Simulation summary

1. Eu4 K2 Na2 O13 Ta2 (C2/c): DFT-r2SCAN energy of formation -2.89 eV/atom
2. TaV2Pt (Ama2): DFT-r2SCAN bulk modulus 218 GPa
3. NaCuF3 (P21/c): r²SCAN+U mean Bader basin volume (Na) 8.0 Å³, mean Bader basin volume (Cu) 8.9 Å³, mean Bader basin volume (F) 13.7 Å³
4. Rb3NaBe2H8 (P-3m1): DFT-r2SCAN distance to the next valence band 0.44 eV